* AlLu3CaSiO9 in P2_1/c: r2SCAN bulk modulus B 141 GPa
* Sr8MnGe in P4/nmm, wavelength: 555, thickness: 10: r2SCAN lowest principal plasma energy 0.24 eV, intermediate-to-maximum principal plasma frequency ratio 1, spectral width of the transparent region above the lowest plasmon frequency 0.00 eV, R(555 nm) 49 %, plasmonic quality factor −ε1/ε2 at 555 nm 0.48, lightness in CIE L*a*b* colour space 76
* InBa2HO3 in P4/nmm: HSE06 total magnetic moment per atom 0.00 Bohr magnetons per atom
* Te3SeO8(001) surface in P-1: r2SCAN+rVV10 surface energy 0.22 J m⁻²
* MnGe2O5 in Pnma, temperature: 300: r2SCAN (remark: without scattering by spins) highest principal lattice thermal conductivity (LTC) at 300 K from an r2SCAN phonon BTE calculation 9.81 W/mK, direction-averaged phonon thermal conductivity of the isotopically pure crystal at 300 K from the Boltzmann transport equation with r2SCAN 4.64 W/mK, r2SCAN-BTE κl ∥ a at 300 K 1.96 W/mK, lattice thermal conductivity along the b axis at 300 K (BTE, r2SCAN) 9.81 W/mK, κL,c(300 K) from DFT (r2SCAN) + phonon BTE 2.02 W/mK
* ordered W0.5Mo0.5O2 in Cmmm: r2SCAN+U total magnetic moment per atom 0.00 Bohr magnetons per atom
* Ni3Ca4LiH12 in Im-3m: r2SCAN mass density 3.34 g cm⁻³, signed distance to the hull of all other phases (positive above) 23 meV atom⁻¹, energy of cohesion 3.11 eV atom⁻¹, electronic DOS g(EF) 0.19 per eV per atom
* TiMnBa2O6 in Fm-3m: r2SCAN+U total magnetic moment per atom 0.00 Bohr magnetons per atom
* CaFeSnP3O12 in R3c: r2SCAN+U shear modulus G 59 GPa, modulus of elasticity 153 GPa
* Ru7TiO16(010) surface in Immm: r2SCAN surface energy 1.19 J m⁻²
* ordered Hg0.5Zn0.5Te in I-42d: r2SCAN heat of formation -0.38 eV atom⁻¹
* ordered Rb0.5K0.5FeSiO4 in P2_1: r2SCAN+U+rVV10 maximum local magnetic moment 3.83 μ_B, magnetization 0.00 T, magnetic energy difference ΔE = E_other − EFM (lowest-energy other order) -9 meV per magnetic atom
* CaSn2O6H6 in R-3: TASK calculated TASK lowest direct band gap minus fundamental band gap 0.01 eV
* Ti4CsGe2Si2Te4 in Cmmm: r2SCAN average volume per atom 25.4 Å3/atom
* Zn2P2O7 in P1: HSE06 calculated band-gap energy 5.99 eV
* TaOI2Br in C2/m: the Bethe-Salpeter equation for an X-ray absorption spectrum (on r2SCAN's bands) BSE absorption cross-section at the first O K-edge peak 3.01 Mb
* M'-YTaO4 in P2/c: r2SCAN with the gap of HSE06, with independent particles film extinction coefficient at 365 nm 0.00, refractive index n of the film at 365 nm 2.13
* NpWO6 in I4/m: derived from Berry phases for the Born charges (r2SCAN+U) largest principal component of the Born dynamical charge on tungsten 11.96 e
* spinel lithium zinc chloride: r2SCAN heat of formation -1.78 eV atom⁻¹
* Al4Si3O12 in Pnma: r2SCAN highest principal lattice thermal conductivity (LTC) at 300 K from an r2SCAN phonon BTE calculation 7.18 W/mK
* IrRhCa in Cmcm: r2SCAN shear modulus G 64 GPa, modulus of elasticity 169 GPa
* SrGe3Se4 in R3m: B3LYP total magnetic moment per atom 0.00 Bohr magnetons per atom
* Ta3Ti3C4N2 in P-3m1: r2SCAN calculated band-gap energy 0.00 eV
* IrOsRe6 in P-3m1: r2SCAN average volume per atom 14.5 Å3/atom